gaseous Hf, name: hafnium atom | ωB97M-V//ωB97X-D3(BJ) (remark: not checked against measurements; an atom's spin-orbit lowering may be too small; spin-contaminated) | adiabatic ionization energy: 6.46 eV
amorphous In-Ga-Zn-O (In:Ga:Zn = 4:2:3), Zn atom (bonded to 5 O at 1.98 to 2.32 Å), quenched sample no. 4, free of defects | LAK on r²SCAN geometries (remark: such values missed their lab check; a learned potential made the glass) | quadrupole coupling C_Q of ⁶⁷Zn: -11.4 MHz